TiGe2O6 (C2/c), (100) surface, ending in half a plane of O over Ge, half a plane of O and O, from the bulk band edges
functional: r2SCAN
VBM depth below vacuum: 8.34 eV